Computed values

RhCu2Al4 (Cmmm) by OFR2 => density of states within about 0.2 eV of the Fermi level 0.244 states/eV per atom
TaNiCu (P-6m2) by r2SCAN => density of states within about 0.2 eV of the Fermi level 0.658 states/eV per atom, mean Fermi velocity 4.578 10⁵ m/s, Drude plasma energy (mean over directions) 5.741 eV, Drude plasma energy (in the basal plane) 5.239 eV, Drude plasma energy (along c) 6.632 eV, resistivity times mean free path, ρλ (mean over directions) 7.898 10⁻¹⁶ Ω m²
La2IrPd (Amm2) by r²SCAN+D3(BJ) => density of states within about 0.2 eV of the Fermi level 0.528 states/eV per atom, mean Fermi velocity 5.598 10⁵ m/s
LaScS₂ (P4/mmm, No. 123), at the lattice parameters of LaYS₂ by HSE06 => density of states within about 0.2 eV of the Fermi level 0.565 states/eV per atom, mean Fermi velocity 6.515 10⁵ m/s
AuRhTe₂ (R3̄m, No. 166) by AM05 => density of states within about 0.2 eV of the Fermi level 0.219 states/eV per atom, mean Fermi velocity 3.732 10⁵ m/s
WRh2Cu (Pmmm) by r2SCAN => density of states within about 0.2 eV of the Fermi level 0.493 states/eV per atom, mean Fermi velocity 6.208 10⁵ m/s, Drude plasma energy (mean over directions) 6.342 eV, resistivity times mean free path, ρλ (mean over directions) 8.205 10⁻¹⁶ Ω m²
LaZr2Ga2 (I4/mmm) by HSE06 => density of states within about 0.2 eV of the Fermi level 0.960 states/eV per atom
full-Heusler LiPd₂Ge by PBEsol => density of states within about 0.2 eV of the Fermi level 0.447 states/eV per atom, mean Fermi velocity 7.151 10⁵ m/s
ScCoFeGe₂ (I4̄m2, No. 119), (001) biaxial strain, ε = -2.25% by HSE06 => density of states within about 0.2 eV of the Fermi level 0.336 states/eV per atom, energy relative to the unstrained cell 13.19 meV/atom, mean in-plane stress, positive in tension -6.477 GPa
antifluorite Be₂Si by LDA => density of states within about 0.2 eV of the Fermi level 0.145 states/eV per atom
WC-type niobium(III) nitride, [112̄0], [0001] shear strain component = +3.6% by r2SCAN => density of states within about 0.2 eV of the Fermi level 0.093 states/eV per atom, energy relative to the unstrained cell 9.925 meV/atom, shear stress 8.115 GPa
WRuNi₂ (I4̄m2, No. 119) by LDA => density of states within about 0.2 eV of the Fermi level 0.888 states/eV per atom, mean Fermi velocity 2.813 10⁵ m/s